PW6B95-D3(BJ)//ωB97X-D3(BJ) gives the gas-phase addition MoO2F2 + N2H4 → MoO(NH2NH)(OH)F2 (remark: not checked against measurements) an enthalpy of the singlet transition state relative to the separated reactants at 298 K of 51.7 kJ/mol.
ωB97M(2)//PBE0-D3(BJ) predicts that the gas-phase reaction TaMe5 + H2O → TaMe4(OH) + CH4 (remark: not checked against measurements; the barrier from the reactants' complex may be much higher) has a single-step enthalpy barrier at 298 K from separated reactants of 6.2 kJ/mol.
r²SCAN-D4//ωB97X-D3(BJ) gives the gas-phase protolysis Ir(acac)(CO)2 + N2H4 → Ir(NH2NH)(CO)2 + Hacac (Hacac: acetylacetone (enol), acac: acetylacetonate) (remark: the same calculation in ωB97M-V missed its lab check on activation energies) an enthalpy of the singlet transition state relative to the separated reactants at 298 K of 74.1 kJ/mol.
r²SCAN-D4//ωB97X-D3(BJ) predicts that the gas-phase conversion of AlF3 to AlClF2 via protonolysis by HCl with release of HF (remark: the same calculation in ωB97M-V missed its lab check on activation energies; the saddle lies below the separated products) has an enthalpy of the singlet transition state relative to the separated reactants at 298 K of -41.0 kJ/mol.
PBE0-D3(BJ) predicts that the gas-phase reaction In(NMe2)3 + NH3 → In(NH2)(NMe2)2 + HNMe2 (remark: not checked against measurements; the saddle lies below the separated products; the reactants first form a complex; the barrier from the reactants' complex may be much higher) has a single-step enthalpy barrier at 298 K from separated reactants of -29.4 kJ/mol and an entropy of the transition state relative to the separated reactants at 298 K and 1 bar, single step of -155 J/(mol K).
PW6B95-D3(BJ)//ωB97X-D3(BJ) (ωB97X-V for some structures) gives the gas-phase reaction Ru(C6H6) + Si(NH2)4 → RuH(NHSi(NH2)3)(C6H6) (second reactant: a molecular model of an amino group; surface modeled: silicon nitride) (remark: not checked against measurements; another of the model's groups binds in the highest saddle, which may lie too low) an activation enthalpy ΔH‡ at 298 K for the triplet pathway from isolated reactants of 12.1 kJ/mol.
ωB97M-V//ωB97X-D3(BJ) predicts that the gas-phase oxidative addition PtCl2(CO) + H2O → PtH(OH)Cl2(CO) (remark: this method missed its lab check on activation energies) has an enthalpy of the singlet transition state relative to the separated reactants at 298 K of 86.5 kJ/mol.
CCSD(T)//ωB97X-D3(BJ) gives the gas-phase addition of SiH2Cl2 to MoOCl4 to form Mo(SiH2ClO)Cl5 (remark: not checked against measurements; its basis overbinds saddles with such heavy atoms, so the barrier is probably too low) an enthalpy of the singlet transition state relative to the separated reactants at 298 K of 113.0 kJ/mol.
ωB97M(2)//PBE0-D3(BJ) predicts that the gas-phase reaction Hf(OMe)4 + H2O → Hf(OH)(OMe)3 + MeOH (remark: not checked against measurements; the saddle lies below the separated products; the reactants first form a complex; the barrier from the reactants' complex may be much higher) has a single-step enthalpy barrier at 298 K from separated reactants of -7.6 kJ/mol.
PW6B95-D3(BJ)//ωB97X-D3(BJ) (ωB97X-V for some structures) gives the gas-phase reaction MoOF4 + B(OH)(OSiH3)2 → Mo(OB(OSiH3)2)(OH)F4 (second reactant: a molecular model of boron's hydroxyl; surface modeled: silica) (remark: not checked against measurements) an enthalpy of the singlet transition state relative to the separated reactants at 298 K of 105.8 kJ/mol.
ωB97M(2)//PBE0-D3(BJ) gives the gas-phase reaction Ti(NEtMe)4 → Ti(NHMe)(NEtMe)3 + C2H4 (remark: not checked against measurements) a one-step enthalpy of the transition state relative to the reactants at 298 K of 268.5 kJ/mol.
PBE0-D3(BJ) predicts that the gas-phase reaction Zr(OtBu)4 + H2S → Zr(OtBu)3(SH) + tBuOH (remark: not checked against measurements; the saddle lies below the separated products; the barrier from the reactants' complex may be much higher) has a single-step enthalpy barrier at 298 K from separated reactants of -4.2 kJ/mol and an entropy of the transition state relative to the separated reactants at 298 K and 1 bar, single step of -197 J/(mol K).